Calculated properties

| Crystal | System | Method | Remark | Electron binding energy of occupied level 26, numbered downward from the highest with degenerate levels taken together [eV] | Electron binding energy of occupied level 27, numbered downward from the highest with degenerate levels taken together [eV] | Electron binding energy of occupied level 28, numbered downward from the highest with degenerate levels taken together [eV] |
|---|---|---|---|---|---|---|
| gaseous Zn(OH)(dmap) | name: (1-dimethylamino-2-propoxo)(hydroxo)zinc | G0W0@ωB97X-D3(BJ)//ωB97X-D3(BJ) | not checked against measurements | 29.0 | 29.0 | 29.8 |